Simulation summary

compound, case, method, remark, transition level above valence band (+2/+1) [eV], transition level below conduction band (+2/+1) [eV]
rutile magnesium fluoride, interstitial O atom, DD-RSH-CAM, a lower state may be missing; the carriers may be the host's own; a charge may not be stable; the host's gap may be too wide; this method missed its lab check, 1.86, 12.34